{"formula": "PbSnO2", "sg": "P4mm", "xc": "r2SCAN", "density [g/cm³]": 7.75, "cohesive energy [eV/atom]": 4.26}
{"formula": "Sr2CuTeO6", "sg": "I4/m", "case": "temperature: 300", "xc": "r2SCAN+U", "share of the heat-carrying phonons' scattering that is by four-phonon collisions at 300 K by the Boltzmann equation in r2SCAN+U [%]": 13.6, "free path beyond which half of the heat is carried at 300 K by the Boltzmann equation in r2SCAN+U [nm]": 11.6}
{"formula": "AgBe4Cu5", "sg": "P4mm", "xc": "r2SCAN", "formation energy [eV/atom]": -0.03}
{"formula": "delafossite AgLuO2", "case": "temperature: 300", "xc": "r2SCAN", "lattice thermal conductivity in its best direction at 300 K by the Boltzmann equation in r2SCAN [W/(m K)]": 13.56, "mean lattice thermal conductivity with one isotope of each element at 300 K by the Boltzmann equation in r2SCAN [W/(m K)]": 12.20, "share of the heat-carrying phonons' scattering that is by four-phonon collisions at 300 K by the Boltzmann equation in r2SCAN [%]": 28.1, "free path beyond which half of the heat is carried at 300 K by the Boltzmann equation in r2SCAN [nm]": 46.4, "lattice thermal conductivity along a at 300 K by the Boltzmann equation in r2SCAN [W/(m K)]": 11.44, "lattice thermal conductivity along b at 300 K by the Boltzmann equation in r2SCAN [W/(m K)]": 11.44}
{"formula": "BiAsO3", "sg": "Pc", "xc": "r2SCAN, of the electrons alone, at long wavelengths", "birefringence": 0.115, "refractive index": 2.200}
{"formula": "Ga6N", "sg": "Immm", "xc": "HSE06", "density [g/cm³]": 5.36, "energy above competing phases [meV/atom]": 240}
{"formula": "(100) Gd2PbS4 surface", "sg": "I-42d", "xc": "r2SCAN", "ionization potential [eV]": 5.02}
{"formula": "PtSbAs", "sg": "Pca21", "xc": "HSE06", "calculated band gap [eV]": 0.40}
{"formula": "Sm12Ni27Sb20", "sg": "P-6", "xc": "r2SCAN+rVV10", "volume [Å³/atom]": 18.8}
{"formula": "(121) CaYZn4 surface", "sg": "Immm", "xc": "r2SCAN", "surface energy [J/m2]": 0.94}
{"formula": "In6TeO12", "sg": "R-3", "case": "temperature: 300", "xc": "Boltzmann equation in r2SCAN", "mean lattice thermal conductivity at 300 K by the Boltzmann equation in r2SCAN [W/(m K)]": 5.21, "lattice thermal conductivity in its worst direction at 300 K by the Boltzmann equation in r2SCAN [W/(m K)]": 4.75, "ratio of the best direction's lattice thermal conductivity to the worst's at 300 K by the Boltzmann equation in r2SCAN": 1.29, "mean width of the phonons, as a share of their frequency, at 300 K by the Boltzmann equation in r2SCAN [%]": 2.43, "share of the lattice thermal conductivity that is tunnelling between modes at 300 K by the Boltzmann equation in r2SCAN [%]": 9.57}
{"formula": "Ca5Fe2N4", "sg": "P4/ncc", "xc": "r2SCAN", "remark": "the magnetic order is undecided", "magnetic moment [μB/atom]": 0.00}